Calculated properties

Within HISS, hydrogen interstitial near the interface of nitrided SiO2 on polar 4H-SiC surfaces (0.3 Å into the amorphous SiO2 from interface 2, the C face, (000-1), of 4H-SiC against nitrided SiO2, bonded to 1 N at charge +1, bonded to 1 C at charge -1) (remark: one site in one model; a metastable level in HSE06; includes a wider rearrangement of the stack; its rebonding leaves an atom further out short of a bond; the same calculation in HSE06 missed its lab check) is found to have an E(+1/0) − E_V in terms of the 4H-SiC valence band edge of 1.82 eV and an E(0/-1) − E_V in terms of the 4H-SiC valence band edge of 1.92 eV.